Computed values

Calculations on Mn2Ni3Ge (R-3m) with r2SCAN meta-GGA yield a mean atomic volume of 12.5 Å³/atom.

With r2SCAN meta-GGA, we obtain for K3 Nb1 O4 (I-42m) a mass density of 2.63 g/cm³, an energy relative to competing phases of 42 meV atom⁻¹ and a cohesion energy of 4.89 eV/atom.

With r²SCAN+rVV10, we obtain for K2 Mg1 S4 Si1 (P21) an enthalpy of formation of -1.37 eV/atom.

With r2SCAN meta-GGA, we obtain for Mg3 O12 Pt5 (Cmmm) a mean atomic volume of 11.1 Å³/atom.

With r²SCAN+U+rVV10, we obtain for Rb2MnPdCl6 (P4/mmm) a mean atomic volume of 24.6 Å³/atom.

Calculations on H8 Mg1 Ti10 (I4/mmm) with DFT (PBE) yield a mean atomic volume of 10.8 Å³/atom.

Calculations on Lu1 Ni2 P2 Sc1 (P-3m1) with r2SCAN meta-GGA yield a bulk modulus K of 141 GPa.

Calculations on Ru2 Sb1 Ti1 (I4/mmm) with r2SCAN meta-GGA yield a net magnetization of 0.25 μ_B/atom.

With r²SCAN+rVV10, we obtain for Ge1 O1 Te2 Th1 (P4/nmm) an enthalpy of formation of -1.75 eV/atom.

With r2SCAN meta-GGA, we obtain for Os2 Si2 U1 (I4/mmm) a net magnetization of 0.00 μ_B/atom.

With r2SCAN meta-GGA, we obtain for Ag2BaPbSe4 (I222) a net magnetization of 0.00 μ_B/atom.

With r2SCAN meta-GGA, we obtain for Gd4In2O9 (C2/m) a mass density of 8.06 g/cm³, an energy relative to competing phases of 19 meV atom⁻¹ and a cohesion energy of 6.18 eV/atom.

With r²SCAN+U, we obtain for Fe2 O4 Zn1 (R3m) an enthalpy of formation of -1.69 eV/atom. In experiments on Fe2 O4 Zn1 (Fd-3m), the formation enthalpy is -1179 kJ/mol (298 K).

Calculations on Br5 Pt1 Rb2 (I4/mmm) with HSEsol yield an enthalpy of formation of -1.20 eV/atom.

Calculations on MoN2Br2 (C2/m) with r2SCAN meta-GGA yield a mean atomic volume of 22.8 Å³/atom.

Calculations on Bi1 I3 O3 Sr3 (P21/m) with HSE06 hybrid DFT yield a calculated VBM–CBM gap of 4.87 eV.

With DFT (PBEsol), we obtain for Co1 H3 La1 (Cmcm) an enthalpy of formation of -0.43 eV/atom.

With r²SCAN+rVV10, we obtain for Ir1 Sn1 Y1 (P-62m) a net magnetization of 0.00 μ_B/atom.

Calculations on CuNi(CN2)2 (P21/c) with r²SCAN+rVV10 yield a largest altermagnetic splitting between spin-up and spin-down bands of 0.35 eV, a mean altermagnetic spin-splitting energy ⟨ΔE⟩ of 0.082 eV and an energy of the lowest non-altermagnetic order relative to the lowest altermagnetic order of 9.0 meV per magnetic atom.

Calculations on Ca2La3Sb3As (P63/mcm) with r2SCAN meta-GGA yield a calculated VBM–CBM gap of 0.00 eV.

With DFT (PBE), we obtain for Eu3 N4 O3 Ta2 (I4/mmm) a mean atomic volume of 14.0 Å³/atom.

With DD-r²SCANH with spin-orbit coupling, we obtain for Cs2YbCl4 (I4/mmm) a calculated VBM–CBM gap of 4.28 eV.

Calculations on Ga1 Sc1 Zn1 (P63mc) with r2SCAN meta-GGA yield a mass density of 5.74 g/cm³, a cohesion energy of 3.40 eV/atom and a DOS at EF of 0.15 per eV per atom.

With r²SCAN+U, we obtain for Li2VF4 (Imma) a mass density of 3.15 g/cm³.